DFT results

| compound | system | functional | remark | lattice constant (fixed at the lone layer's) [Å] | change in the electrostatic potential step (vacuum above minus below) [mV] | switchable 2D polarization (half the magnitude of the change in the vertical dipole per area) [pC/m] | 2D elastic constant C11 of one layer [N/m] | 2D elastic constant C12 of one layer [N/m] |
|---|---|---|---|---|---|---|---|---|
| a parallel bilayer of GaSe sliding from AbbA BccB to AbbA CaaC stacking | under a vertical pressure of 2 GPa, sites lettered from the bottom, anions in capitals | optB86b-vdW | not checked against measurements | 3.773 | 80.6 | 0.357 | 73.6 | 16.7 |